HSE06 on r2SCAN geometries predicts that an O atom (bonded to 1 In, 1 Ga and 1 Zn; 2.70 Å from the defect) (the lower in coupling of 2 such) at an O vacancy holding one H (charge -1; as H on metal; the missing O was bonded to 1 In and 2 Ga; nearest metals Ga at 1.6 Å, Ga at 1.8 Å, In at 2.3 Å, Zn at 3.2 Å and Zn at 3.2 Å) in InGaZnO<sub>4</sub> in a low-density amorphous state at 4.75 g/cm³ (remark: such values missed their lab check; a learned potential made the glass; metals trap two of the electrons, and in HSE06 such forms are almost never as stable as charge +1) has a NQCC C_Q for ¹⁷O of -4.22 MHz.
r2SCAN-D4//ωB97X-D3(BJ) gives the gas-phase dissociative ionization e⁻ + GeI2 → GeI⁺ + I + 2 e⁻ (remark: not checked against measurements) a thermochemical reaction threshold ΔE(0 K) of 10.03 eV.
BEEF-vdW on rev-vdW-DF2 geometries gives an ordered monolayer of the thiol C12H26S (R-SH → RS* + H*, R = dodecyl, H* on a surface anion) on bare AlN(10-10) (4.32 molecules per nm², 2 per cell) (remark: not checked against measurements) a monolayer formation energy per molecule from the uncoated substrate and the vapor (negative values favorable) of -3.43 eV.
DFT-PBEsol predicts that the Ba<sub>2</sub>TiO<sub>4</sub> member of the Ruddlesden-Popper homologous series ((001) film at +2% biaxial strain, space group Cmcm) (remark: not checked against measurements) has a calculated energy gap of 2.31 eV.
r2SCAN ΔSCF gives an O atom (neighbours In at 2.04 Å (which has 5 O), In at 2.06 Å (6 O), In at 2.09 Å (5 O)) in amorphous In2O3 (defect-free, quenched sample 2) (remark: not checked against measurements; a learned potential made the glass) a ΔE<sub>B</sub>(O 1s) with respect to the pristine-film O average of -0.24 eV.
RPBE at r2SCAN's lattice predicts that a C interstitial in beta-silicon nitride (charge +4, Cs symmetry, local vibrational mode: the 2nd highest of 2) has a harmonic vibrational wavenumber of 1363 1/cm.
DFT-HSE06 predicts that Li on Ga's site in wurtzite GaN [P63mc] (charge -1, spin 1/2, about C3v symmetry, nucleus: Ga with 4 N at 1.93 to 1.96 Å, 1.94 Å from the atom with the most spin, mean of 3 alike) (remark: the isotropic part lacks core polarization) has a ⁶⁹Ga principal hyperfine coupling constant (smallest in magnitude) of -92.8 MHz, an intermediate-magnitude principal value of the ⁶⁹Ga hyperfine tensor of -93.3 MHz and a principal value of A(⁶⁹Ga) with the greatest magnitude of -94.2 MHz.
HSE06 ΔSCF on r2SCAN+rVV10 geometries predicts that an Al atom (bonded to 3 C, and to O of the surface) of intact adsorbed AlMe3 on non-crystalline Al<sub>2</sub>O<sub>3</sub> carrying 7.2 OH per nm² of surface (adsorbed at an areal density of 0.90/nm²) (remark: its lab check passed, but had no case like this; one small patch, and a learned potential made the glass; the surface is metastable, as it has a lower form; at best metastable, as a reacted form is lower; a bond of the surface opens) has an Al 2p3/2 core-level shift with respect to the substrate line of -2.24 eV.